Calculated properties

We ran r2SCAN meta-GGA on the (201) surface of MgHf2Pt2 [P4/mbm] (ending in Pt over Hf) and found that its direction-averaged surface stress (tensile positive) is 1.5 N/m.